DFT results

| compound | space group | system | method | result |
|---|---|---|---|---|
| orthorhombic ZnVO3(001) slab | Pnma, #62 | d_slab = 5.0 Å | AM05 | density of states within about 0.2 eV of the Fermi level 0.269 states/eV per atom; spin polarisation near the Fermi level 99.83 %; largest spin moment on one atom 0.973 μB |
| MgZrRh | Pnma | (001) surface, 12.2 Å film | hybrid DFT (HSE06) | density of states within about 0.2 eV of the Fermi level 0.530 states/eV per atom |